Simulation summary

VFeRu₂ [Fm3̄m] by r2SCAN with spin–orbit coupling → spin magnetisation 1.03 T
V₈Fe [I4/mmm] by r2SCAN with spin–orbit coupling → spin magnetisation 0.20 T
Fe₅Co₄Ge [C2/m] by r2SCAN with spin–orbit coupling → spin magnetisation 2.08 T
HfMn₂Ge₂ [I4/mmm] by r2SCAN with spin–orbit coupling → spin magnetisation 0.75 T
Ac2MgRuO6 [Fm-3m] by r2SCAN with spin–orbit coupling → spin magnetisation 0.18 T
ScFePd6 [Fm-3m] by r2SCAN with spin–orbit coupling → spin magnetisation 0.43 T
Ir₂FeAl [Fm3̄m] by r2SCAN with spin–orbit coupling → spin magnetisation 0.98 T
Eu(NH₃)₂Br₂ [C2/m] by r2SCAN with spin–orbit coupling → spin magnetisation 0.45 T